{"compound": "WSSe", "space_group": "P3m1, #156", "system": "under uniaxial strain of +1.5% in the [11-20] direction", "method": "PBE+D3(BJ)", "harmonic mean of the directional hole effective masses [mₑ]": 0.719}
{"compound": "Sc2GeSiO7", "space_group": "Cm", "system": "+1.6% biaxial strain in the (001) plane", "method": "DFT (PBEsol)", "remark": "doubtful", "harmonic mean of the directional hole effective masses [mₑ]": 2.817}